With r²SCAN+rVV10//rev-vdW-DF2, we obtain for the reaction CH3CHCH2N(CH3)CH3* → CH3N(CH3)CH2CHCH2* + H* on Al-terminated θ-CuAl2(001) (remark: not checked against measurements) a surface reaction energy ΔE, each adsorbate in its own cell of 0.53 eV. With rev-vdW-DF2, we obtain for the reaction Ni(tmeda)* → Ni(CH3N(CH3)CH2CHN(CH3)CH3)* + H* on Ni-terminated δ-Ni2Si(100) (axes b < a < c) (tmeda: tetramethylethylenediamine) (remark: this method puts whole depositions too far uphill) a surface reaction energy ΔE, each adsorbate in its own cell of 0.33 eV. With RPBE//rev-vdW-DF2, we obtain for MoOF3(ads) → MoOF2(ads) + F(ads) on the Mo(110) surface (remark: this method puts whole depositions too far uphill) a surface reaction energy ΔE, each adsorbate in its own cell of 0.00 eV. Calculations on the reaction TiCl4 → TiCl3* + Cl* on amorphous TiO2 with 4.1 OH per nm² (1.46 nm² cell) with rev-vdW-DF2//r²SCAN+rVV10 (remark: not checked against measurements; one patch of a glass that a learned potential made) yield an energy change of reaction from isolated reactants to adsorbed products of -0.83 eV. Calculations on c-[CCHCHCHCHCH]* + O* → c-[CCCHCHCHCH]* + OH* on Rh(111) with optB88-vdW//rev-vdW-DF2 (remark: not checked against measurements) yield a surface reaction energy ΔE, each adsorbate in its own cell of 0.54 eV. Calculations on the reaction CCN* → CN* + C* on Al-terminated RuAl(100) with optB88-vdW//rev-vdW-DF2 (remark: not checked against measurements) yield a surface reaction energy ΔE, each adsorbate in its own cell of 0.73 eV. Calculations on the reaction O-H* + MoOF4 → O-MoF4(OH)* on amorphous Ta2O5 surface with an OH density of 4.7 nm⁻² (1.27 nm² periodic slab model) with ωB97M-V//r²SCAN+rVV10 (remark: not checked against measurements; one patch of a glass that a learned potential made; other bonds change too; the slab has a lower form) yield a ΔE_r for forming the adsorbed products from the non-interacting reactants, with the surface annealed of -1.24 eV. With HSE06-D3(BJ)//r²SCAN+rVV10, we obtain for the reaction C(CH3)3* → H* + CH2C(CH3)2(g) (β-hydride elimination; the group's β H atom goes to a surface Si atom that is two bonds from its site) at the two atoms of one dimer (Si-C(CH3)3 and Si-H) on otherwise bare Si(001)-(2×1) (2.36 nm² simulation cell) (remark: not checked against measurements; a state with two lone dangling bonds may have a lower, spin-polarized form) a reaction energy with products at infinite separation of 1.91 eV, a ΔE(ads. products), pre-desorption reaction energy of 0.90 eV and a desorption energy E_des (gaseous product) of 1.01 eV. With rev-vdW-DF2//r²SCAN+rVV10, we obtain for the reaction [C2H3O2]* + MoF6 → F* + [C2H3O2]MoF5* at a full inhibitor layer of acetic acid (bound by AcOH + OH* → C2H3O2* + H2O; 5.4 per nm²) on amorphous Al2O3 surface with an OH density of 7.2 nm⁻² (1.11 nm² periodic slab model) (remark: not checked against measurements; one patch of a glass that a learned potential made; other bonds change too; the reference layer relaxed to a lower form; the slab has a lower form) an energy change of reaction from isolated reactants to adsorbed products of 1.41 eV. With r²SCAN+rVV10//rev-vdW-DF2, we obtain for the elementary step CCCC* → 2C2* on Al3Sc(111) (Al/Sc-terminated) (remark: not checked against measurements; the surface itself rearranges) a surface reaction energy ΔE, each adsorbate in its own cell of -0.82 eV. With r²SCAN+rVV10//rev-vdW-DF2, we obtain for the reaction CH2N* → HCN* + H* on Al-terminated Al3Ti(110) (remark: not checked against measurements) a surface reaction energy ΔE, each adsorbate in its own cell of 0.74 eV. With r²SCAN+rVV10//rev-vdW-DF2, we obtain for the surface step WO(OH)* + H* ⟶ WO* + H2O* on tetragonal WSi2(112) terminated by Si (remark: this method puts whole depositions too far uphill) a surface reaction energy ΔE, each adsorbate in its own cell of 1.44 eV.